First-principles data

1. Co4NiCu [P3m1], (11-20) surface, 3.7 Å film: EAM (force field) surface energy σ 2.2 J/m2
2. intermetallic Zr₆RhAl₂ [P-62m], mercury-on-aluminum substitution, substituted fraction x = 1/6: r²SCAN (remark: doubtful) energy of substitution 0.8 eV
3. Rb2CdCl2Br2 [I4/mmm], (100) surface, 10.4 Å film: HSE06 E_vac − E_CBM 2.7 eV
4. Ti4MoIr3 [I4/mmm], (100) surface, 4.4 Å film: LDA work function Φ 4.1 eV
5. Br₂C₄Cs₂N₄NiPd [I4/mmm]: SevenNet-0 (machine-learned potential) average volume per atom 23 A^3/atom
6. MnO₈SbSn₂ [Cmmm], neutral oxygen monovacancy (next to 1 Mn, 1 Sb and 1 Sn), 24-atom host supercell: r²SCAN near-Fermi-level density of states (DOS, window half-width ≈ 0.4 eV) 0.044 states/eV per atom, spin polarization ratio near the Fermi energy 99.74 %, total spin moment per cell 8 μ_B, maximum atom-resolved spin moment 3.467 μ_B
7. Ga₄In₂SeTe₅ [Cm], freestanding sheet, number of layers: 1: rVV10 (remark: doubtful) E_vac − E_CBM 4.0 eV
8. InGaN2 [Pm], Sc substituting for In (site 2 of 3), 1 in 6: PET-MAD-S 1.6 (machine-learned potential) energy of substitution -3.4 eV
9. Sr2Ag [I4/mcm], (101) surface, 7.9 Å film: HSE12s near-Fermi-level density of states (DOS, window half-width ≈ 0.2 eV) 0.639 states/eV per atom
10. intermetallic Sc₂IrPt (110) [P4/mmm], 6.8-Å-thick slab: PBEsol surface energy σ 1.7 J/m2
11. Bi₅SbSe₃Te₆ [Cm]: HSE06+D3(BJ) calculated direct band gap 0.673 eV, m_h* (harmonic average over directions) 0.246 m0
12. Cu2ZnAsS4 [I-42m], Cl substituting for S, 1 in 16: r²SCAN energy of substitution -1.1 eV
13. intermetallic ZrTa₅Ru₆ (001) [P2/m], 13.6-Å-thick slab: PET-MAD-S 1.6 (machine-learned potential) surface energy σ 2.5 J/m2
14. SrZnBiSb [C2/m], neutral Zn vacancy, 32-atom cell, from the pure elements: PBEsol energy of formation 0.4 eV
15. GeNi₂SiTa₂ [Pmc2₁], arsenic-on-silicon substitution, substituted fraction x = 1/4: PBEsol energy of substitution 0.7 eV
16. Br₂HfS₂ [C2/m], freestanding sheet, number of layers: 1: r2SCAN+D3(BJ) E_form -1.4 eV atom⁻¹
17. B₂GeNb₄Sn [P-6m2], neutral oxygen in an interstitial position, 32-atom host supercell: r²SCAN near-Fermi-level density of states (DOS, window half-width ≈ 0.4 eV) 0.422 states/eV per atom
18. rock-salt AgCl [Fm-3m], (001) surface, 16.3 Å film: r²SCAN ionization energy 5.7 eV; vs experiment: AgCl (Fm-3m): ionisation energy 6 eV (photoemission threshold)
19. vanadium molybdenum boride V₂MoB₆ [P6/mmm], tungsten-on-vanadium substitution, substituted fraction x = 1/6: HSE06 (remark: doubtful: it includes the strain energy of another functional's geometry) energy of substitution 2.2 eV
20. erbium silver tungsten oxide ErAgW₂O₈ [C2/m], molybdenum-on-tungsten substitution (4-fold site), substituted fraction x = 1/4: TASK total spin moment per cell 6 μ_B, maximum atom-resolved spin moment 2.896 μ_B
21. strontium lanthanum cobalt hydride SrLaCoH₆ [F-43m]: HSE06 total magnetic moment per atom 0.2 μ_B/atom
22. RbHgF2Br [P21/m], (010) surface, 9.7 Å film: r2SCAN+D3(BJ)-ATM E_vac − E_CBM 3.5 eV
23. delta′-Ti2N [I41/amd], Ag substituting for Ti, 1 in 20: PET-MAD-S 1.6 (machine-learned potential) energy of substitution 3.7 eV
24. potassium nickel fluoride K₂NiF₆ [Fm-3m]: HSE06 unit-cell parameter a 8.205 Å, ρ_calc 3.017 g/cm^3, ⟨d_NN⟩ 2.022 Å, smallest interatomic separation 1.767 Å; vs experiment: a = 8.11 Å (cubic)
25. Al4GaP3As2 [Cm], (010) surface, 7.8 Å film: HSE06 calculated direct band gap 2.024 eV
26. intermetallic IrCu₂Al₃ [P4/mmm], neutral nitrogen in an interstitial position, 24-atom host supercell: HSE06 near-Fermi-level density of states (DOS, window half-width ≈ 0.4 eV) 0.213 states/eV per atom
27. S₇SeSn₃Zr [Pm], freestanding sheet, 2-layer stack: rVV10 (remark: doubtful: the gap is so narrow that the bands may be inverted) m_h* (harmonic average over directions) 0.328 m0
28. cesium lead oxide Cs₂PbO₂ [P-1]: r2SCAN+rVV10 calculated direct band gap 2.098 eV
29. MgZn5Te6 [P3m1], Sb substituting for Te (site 5 of 6), 1 in 18: PBEsol+D3(BJ) (remark: doubtful) total spin moment per cell 0.314 μ_B, maximum atom-resolved spin moment 0.042 μ_B
30. intermetallic MnPt₂Ni₅ [Pmmm], lithium-on-nickel substitution (site 2 of 4), substituted fraction x = 1/20: PBEsol unit-cell parameter a 3.610 Å, b-axis length 3.636 Å, lattice constant c 7.229 Å, average bond length at the dopant site (12 nearest neighbors) 2.567 Å, ΔV/V (per-atom volumes) -0.033 %
31. magnesium hafnium tantalum nitride Mg₃Hf₂TaN₆ [C2/m], (100)-oriented surface, 19.9-Å-thick slab: v2-sregTM near-Fermi-level density of states (DOS, window half-width ≈ 0.2 eV) 0.167 states/eV per atom
32. Sn3Se4 [C2/m]: r²SCAN average volume per atom 28 A^3/atom